{"compound": "CaSmAlO4", "space_group": "#107", "method": "r2SCAN", "remark": "4f moments left out", "net magnetic moment μ [Bohr magnetons per atom]": 0.00}
{"compound": "Na2H2F3(HF2)", "space_group": "#12", "method": "HSE06", "net magnetic moment μ [Bohr magnetons per atom]": 0.00}